{"formula": "MnSe", "sg": "I-4m2", "case": "Fe substituting for Mn, 1 in 16", "xc": "r²SCAN+rVV10", "total spin magnetic moment of the cell [μB]": 1, "largest single-site spin moment (m_max) [μB]": 4.361}
{"formula": "Al₂Ga₄P₃As₃", "sg": "Pm", "case": "neutral aluminum antisite on the arsenic site (site 1 of 3), 24-atom supercell", "xc": "HSE06 hybrid DFT", "remark": "doubtful", "total spin magnetic moment of the cell [μB]": 0.500, "largest single-site spin moment (m_max) [μB]": 0.093}
{"formula": "W₂FeLiO₈", "sg": "C2/c", "case": "tin at the iron position, 1/4 substitution", "xc": "r2SCAN meta-GGA", "remark": "not the ground state", "total spin magnetic moment of the cell [μB]": 14, "largest single-site spin moment (m_max) [μB]": 3.920}
{"formula": "M-yttrium tantalate", "case": "cadmium at the tantalum position, 1/4 substitution", "xc": "PBEsol+U", "total spin magnetic moment of the cell [μB]": 3, "largest single-site spin moment (m_max) [μB]": 0.663}
{"formula": "MnRb₂Se₂", "sg": "Ibam", "case": "iron at the manganese position, 1/6 substitution", "xc": "r2SCAN meta-GGA", "remark": "not the ground state", "total spin magnetic moment of the cell [μB]": 29, "largest single-site spin moment (m_max) [μB]": 4.441}
{"formula": "Th₂NAsO", "sg": "P3m1", "case": "neutral vacancy on the thorium sublattice (next to 3 N and 1 O), 30-atom supercell", "xc": "r2SCAN meta-GGA", "total spin magnetic moment of the cell [μB]": 0.012, "largest single-site spin moment (m_max) [μB]": 0.002}
{"formula": "Ac₃O₄I", "sg": "P4/mmm", "case": "neutral vacancy on the iodine sublattice, 32-atom supercell", "xc": "r²SCAN+D3(BJ)", "remark": "doubtful", "total spin magnetic moment of the cell [μB]": 0.111, "largest single-site spin moment (m_max) [μB]": 0.003}
{"formula": "Sn₂PO₄Cl", "sg": "Ama2", "case": "arsenic at the oxygen position (site 3 of 3), 1/24 substitution", "xc": "HLE16", "total spin magnetic moment of the cell [μB]": 1.031, "largest single-site spin moment (m_max) [μB]": 0.437}
{"formula": "ZnMgSe₂", "sg": "Pmc2₁", "case": "phosphorus at the selenium position (site 2 of 2), 1/16 substitution", "xc": "GGA-PBEsol", "total spin magnetic moment of the cell [μB]": 0.933, "largest single-site spin moment (m_max) [μB]": 0.295}
{"formula": "SrRuO3", "sg": "I4/mcm", "case": "Lu substituting for Ru, 1 in 8", "xc": "HSE06 hybrid DFT", "total spin magnetic moment of the cell [μB]": 15, "largest single-site spin moment (m_max) [μB]": 1.605}
{"formula": "FeBiLa₂O₆", "sg": "R3", "case": "neutral copper interstitial, 30-atom supercell", "xc": "r2SCAN meta-GGA", "total spin magnetic moment of the cell [μB]": 14, "largest single-site spin moment (m_max) [μB]": 4.039}
{"formula": "VCoO₄", "sg": "C2/m", "case": "titanium at the vanadium position, 1/6 substitution", "xc": "r²SCAN+rVV10", "total spin magnetic moment of the cell [μB]": 1, "largest single-site spin moment (m_max) [μB]": 0.725}